First-principles data

formula & symmetry & system & functional & remark & Eem for hole capture at q = -1 (vertical, if radiative) [eV] & vertical hole photoionization energy of the defect in charge state 0 [eV] \\
\hline
monoclinic HfO2 & P21/c, #14 & Pd substitutional on Hf, spin-polarized, total moment 0 μB at charge state 0 and 1 μB at charge state -1 & HISS & the host also self-traps holes; such values missed their lab check & 1.35 & 4.05 \\